Simulation summary

harmonic transition-state theory on optB88-vdW//rev-vdW-DF2 predicts that the elementary step SiBrN(CH3)2* → N(CH3)2* + SiBr* over silicon-terminated ZrSi2(021) indexed with c < a < b (remark: the same calculation in rev-vdW-DF2 missed its lab check on barriers) has a log10 of the forward rate constant in s⁻¹ (200 °C) of 7.4, a log10 of the forward rate constant in s⁻¹ (300 °C) of 8.2, a log10 of the forward rate constant in s⁻¹ (400 °C) of 8.7 and a log10 of the backward rate constant in s⁻¹ (300 °C, per site at unit coverages) of 3.5.
transition-state theory on rev-vdW-DF2//r2SCAN+rVV10 gives the etch step (*NH)SiF(CH3)2 + HF(g) + NH3(g) → *NH2 + NH3(g) + SiF2(CH3)2(g) (HF breaking the last Si-N back bond, with NH3 as the proton's relay) on α-cristobalite SiO2(101) at a single-silanol coverage of 4.9 groups/nm² (1.63 nm² cell) (remark: r2SCAN+rVV10 missed its lab check on barriers; a higher saddle may lie on the way; a proton is already shared or passed in the adsorbed state; the products lie above the transition state) a log10 of the rate constant of crossing the barrier in s⁻¹ (from the adsorbed state, 25 °C) of 1.4, a log10 of the rate constant of crossing the barrier in s⁻¹ (from the adsorbed state, 250 °C) of 6.7 and a log10 of the rate constant of crossing the barrier in s⁻¹ (from the adsorbed state, 600 °C) of 9.6.
DFT-r2SCAN predicts that a single Ru interstitial in amorphous sp² BN (charge 0, mean over cells) (remark: the glass is a bond-switching model) has a Bader charge of Ru (at the start of migration) of 0.48 e, a net spin moment (at the start of migration) of 1.3 μB, a distance from Ru to its nearest atom (at the start of migration) of 2.07 Å and a strain energy of the glass (at the start of migration) of 0.99 eV.
r2SCAN+rVV10//rev-vdW-DF2 predicts that the reaction AlH3(N(CH3)3)* → AlH2(N(CH3)3)* + H* on Rh(111) precovered with 2.5 Me-amd per nm² (1.57 nm² cell, Me-amd: N,N'-dimethylacetamidinate) (remark: the same calculation in rev-vdW-DF2 missed its lab check on clean surfaces' barriers; the slab's lower magnetic state isn't used; the clean surface's cell may differ in width) has an energy of the transition state less that on the clean surface, both relative to the gas of 0.89 eV.
PBEsol ΔSCF on r2SCAN+rVV10 geometries predicts that a C atom (bonded to 3 H and C; one of 3 alike) of intact adsorbed GaEt3 on bare cubic TaN(100), distorted (coverage 0.65 per nm²) (remark: not checked against measurements; the thin slab distorts; the surface is metastable, as it has a lower form; the slab is probably too thin, so it may be 0.4 eV off) has a core-level C 1s binding-energy shift (relative to C bonded to 3 H and C in gaseous GaEt3, after adding the adsorbate-free surface's work function) of -1.54 eV.
DFT-r2SCAN predicts that InSb (F-43m) at a substitutional Ge doping level of 4.5×10²⁰ cm⁻³ (Sb-site dopant fraction x = 3.12%) (periodic array of neutral dopants, at the undoped r2SCAN+rVV10 lattice, site symmetry -43m) (remark: not checked against measurements) has a mean nearest-neighbor distance of Ge of 2.631 Å, a displacement of Ge from the lattice site of 0.00 Å and a mean nearest-neighbor distance of the replaced atom in the undoped host of 2.824 Å.
DFT-r2SCAN gives the recoil ejection of Br from the surface of surface formed when 3.1 Br atoms per nm² are added to clean Ge(100) with p(2×2) dimer buckling (kick along the outward normal to the Br atom, which has 1 Br-Ge bond to the surface and is outermost, 1.28 nm² cell at 0 K) (remark: Bader's method divides the host's own bonds unreliably) a mean Bader charge of the Ge bonded to it (before the kick) of 0.38 e.
RPBE on r2SCAN+rVV10 geometries predicts that a shorted capacitor of polar (Pca21) ZrO2 (001) between Mo(110) electrodes (8 cation planes thick, bcc Mo strained to fit the film, abrupt single-domain model, polarization counted from cubic fluorite, with 1/2 O added for each outermost cation at its top interface) (remark: not checked against measurements) has a difference between the polarities in the two interfaces' mean electron barrier (polarized up minus down) of 0.03 eV and an energy difference between the polarities (polarized up minus down) of -0.10 J/m².
DD-RSH-CAM gives Li on Mg's site in MgZn3Se4 [P-43m] (an ordered alloy) (remark: a lower state may be missing; a further charge may be stable; this method missed its lab check) a highest stable charge of 1 e and a lowest stable charge of -1 e.
ωB97M-V/SMD//B3LYP-D4 gives HF2⁻-induced Si–C bond scission in Si(OH)3–CH3 (low-k OSG cluster model) in aqueous solution (6 further explicit waters, etchant at 1 mol/L, associative path) (remark: this method missed its lab check; the change with temperature is unreliable) a Gibbs energy barrier at 80 °C (largest rise from the reactants or any minimum reached first) of 159.5 kJ/mol and a log10 of the Eyring rate per bond in s⁻¹ (80 °C, 1 mol/L of etchant) of -10.7.
PBE0-D3(BJ) on r2SCAN+rVV10 geometries gives the reaction Mg-O + NH3 → Mg-NH2 + H-O of one molecule with one Mg-O bond in a-CaMgSi2O6 (at one 2.1 Å bond picked for a low transition state, with the attacked Mg bonded to 5 O, and the leaving O to 1 Si, 2 Mg and 1 Ca at angles of 94°, 96° and 163° to the bond) (remark: barely checked against measurements; a learned potential made the glass; other bonds change too; probably about 0.2 eV too low, to judge by coupled cluster on molecules; the search is unsure in glasses with a metal) a transition-state energy (relative to the free gas and the empty glass) of 0.79 eV and an activation barrier (from the molecule's lowest state beside the bond) of 1.32 eV.
r2SCAN with semicore states gives a Zn atom (bonded to 4 O at 1.86 to 2.35 Å) in amorphous Ga-Zn oxide (Ga:Zn = 5:1) (defect-free, quenched sample 7) (remark: such values missed their lab check; a learned potential made the glass) a quadrupole coupling C_Q of ⁶⁷Zn of 46.2 MHz.
LAK on r2SCAN geometries gives InP (F-43m) with B on 6.25% of the In sites (1.2×10²¹ cm⁻³) (periodic array of neutral dopants, at the undoped r2SCAN+rVV10 lattice, no spin-orbit coupling) (remark: the same calculation in HSE06 missed its lab check) a calculated change in the band gap on doping (between the host-like band edges) of -0.282 eV.
DFT (LDA) predicts that Ti-doped polar orthorhombic Hf0.5Zr0.5O2 (Pca2₁) with Ti on 12.5% of cation sites ((111) film at +2% biaxial strain, one quasi-random Hf14Zr14Ti4O64 cell, uniform polarization reversal with the polar and spacer layers swapping roles) (remark: the same calculation in r2SCAN+rVV10 missed its lab check; real films switch at far lower fields) has an intrinsic coercive field from the path's steepest slope (forward) of 12.4 MV/cm and an intrinsic coercive field from the path's steepest slope (backward) of 13.4 MV/cm.
r2SCAN with a full core hole predicts that an O atom (of a hydroxyl; neighbours In at 2.20 Å (which has 6 O), In at 2.22 Å (6 O), In at 2.22 Å (6 O); H at 0.982 Å; 0.98 Å from the defect) at interstitial H (charge +1; as a hydroxyl; nearest metals Zn at 2.4 Å, Zn at 2.4 Å, In at 2.7 Å, In at 2.7 Å and In at 2.7 Å) in a-InGaZnO4 (low density, 5.24 g/cc) (1 eV broadening, energy scale calibrated to ZnO's measured peak) (remark: such values missed their lab check; a learned potential made the glass) has an onset of the O K-edge absorption (where the cross-section reaches 0.25 Mb) of 533.40 eV, a centroid of the O K-edge absorption (over 528 to 548 eV) of 539.48 eV, a peak energy of the O K-edge absorption (1st of 2 peaks) of 535.3 eV and a peak energy of the O K-edge absorption (2nd of 2 peaks) of 539.1 eV.
DFT (LDA) predicts that (Na, Ta) co-substituted perovskite CaTiO3 (1 Na on Ca sites and 1 Ta on Ti sites per 8 formula units) (one quasi-random cell, stress-free, space group P1, pseudocubic axes a ≤ b ≤ c, single domain at 0 K and fixed strain) (remark: the same calculation in r2SCAN+rVV10 missed its lab check; the perovskite cell's tilts and polarity may come from its cation order; the cell is polar, so this may be a frozen ferroelectric's response; r2SCAN+rVV10 overestimates undoped CaTiO3's permittivity) has a mean static permittivity of 159, a static permittivity along a of 140, a static permittivity along b of 242 and a static permittivity along c of 94.0.
r2SCAN+rVV10 predicts that Cr adatom on freestanding pristine 1H-WSe2 monolayer, biaxially stretched by 2% (at the transition state for passing through) has a distance from the sheet's mid-plane of 0.84 Å, a Bader charge of Cr of 0.72 e, a Hirshfeld moment of Cr of 1.79 μB, a net spin moment of 2 μB, a shortest Cr-Se distance of 2.29 Å and a shortest Cr-W distance of 2.34 Å.
RPBE//r2SCAN+rVV10 predicts that the reaction Zr(OCH3)3* + F* + Si(CH3)3(OCH3)(g) → Zr(OCH3)4* + SiF(CH3)3(g) at the added Zr atom (originally bonded to 6 F) on β-ZrF4(100) slab with one ZrF4 unit added (1.54 nm² cell) (remark: not checked against measurements) has a reaction energy of the ligand's uptake of -0.13 eV.
rev-vdW-DF2 predicts that the reaction AlH(CH3)2* → AlH(CH3)* + CH3* on the Al/Sc termination of Al3Sc(111) precovered by Cp at 3.0 per nm² (2.03 nm² cell) (remark: this method missed its lab check on clean surfaces' barriers; the surface itself rearranges; may include a further rebuilding of the surface; the clean surface's cell may differ in width) has an energy of the transition state less that on the clean surface, both relative to the gas of 0.58 eV.
transition-state theory on HSE06//r2SCAN+rVV10 with r2SCAN+rVV10's prefactor predicts that an individual Cr atom on an uncovered AlN(10-10) substrate (remark: the same calculation in r2SCAN+rVV10 missed its lab check on barriers; assumes that the spin changes freely along the path; the prefactor is assumed, and may be tenfold off) has a rate per path of hopping in the easiest direction (25 °C) of 6.5e+07 s⁻¹, a rate per path of hopping in the easiest direction (100 °C) of 7e+08 s⁻¹, a rate per path of hopping in the easiest direction (250 °C) of 1.1e+10 s⁻¹ and a rate per path of hopping in the easiest direction (400 °C) of 4.8e+10 s⁻¹.
harmonic transition-state theory on rev-vdW-DF2 predicts that the dissociation step *CHCO → *CH + *CO on the (110) facet of RuAl terminated by both Al and Ru (remark: this method missed its lab check on barriers) has a log10 of the forward rate constant in s⁻¹ (200 °C) of 9.6, a log10 of the forward rate constant in s⁻¹ (300 °C) of 10.3, a log10 of the forward rate constant in s⁻¹ (400 °C) of 10.8 and a log10 of the backward rate constant in s⁻¹ (300 °C, per site at unit coverages) of -2.1.
LAK on r2SCAN geometries gives a Ga atom (bonded to 4 O; 3.69 Å from the defect) at an O vacancy holding one H (charge -1; as H on metal; the missing O was bonded to 2 Ga and 1 Zn; nearest metals Ga at 1.9 Å, Zn at 2.1 Å, Ga at 2.6 Å, Zn at 3.0 Å and Zn at 3.1 Å) in amorphous oxide of Ga and Zn in the atomic ratio 1:1 (remark: such values missed their lab check; a learned potential made the glass; metals trap two of the electrons) a quadrupole coupling C_Q of ⁷¹Ga of -15.6 MHz.
ωB97M-V//ωB97X-D3(BJ) predicts that gaseous NbCl5(SMe2) (name: pentachloro(dimethyl sulfide)niobium) (remark: DFT may falsely share the charge between the ion's pieces) has a change in the cation's energy on relaxing from the neutral's geometry (the cation is in loosely held pieces) of -1.05 eV.
DD-r2SCAN predicts that a nitrogen-for-oxygen substitution in ordered Hf0.5Zr0.5O2 [Pc] (on the O site with 2 Hf + 1 Zr neighbours at a mean 2.11 Å, net spin 1 μB at charge 0 and 0 μB at charge -1, in a metastable form at charge -1) (remark: one charge is never the lowest (negative U)) has a mass-weighted displacement ΔQ between the charge states (0/-1) of 2.84 amu^½ Å and a largest displacement of an atom between the charge states (0/-1) of 0.13 Å.